Task: estimate the r2SCAN result for Ti₄Cu₃Ga (space group R-3m, no. 166).
Answer: ΔEf -0.19 eV/atom

Task: estimate the r2SCAN result for strontium zincate (space group R-3m, no. 166).
Answer: number of electrons in occupied 3d states per Zn atom 9.8, Zn 3d-band center vs. VBM (occupied states) -5.65 eV, number of electrons in occupied 2p states per O atom 5.3 and O 2p-band center vs. VBM (occupied states) -1.36 eV

Q: What does r2SCAN give for HfTiPd (space group P4/mmm)?
A: The bare Drude plasma energy is 4.06 eV, the smallest principal Drude plasma energy ħω_p is 3.37 eV, the lowest plasmon energy ħω_pl is 13.72 eV, the −ε′/ε″ (633 nm) is 0.11, the absorptance averaged over the solar spectrum in the opaque limit is 39 % and the visible light transmittance of a 10 nm film is 17 %.

Q: What does r2SCAN with spin–orbit coupling give for Tl₂U₃O₈(IO₃)₄ (space group P-1, no. 2)?
A: The hole-band spin splitting is 0.00 meV, the valence-band spin-splitting coefficient α is 0.00 eV Å, the conduction-band spin splitting Δc is 0.00 meV and the linear spin-splitting coefficient of the conduction band is 0.00 eV Å.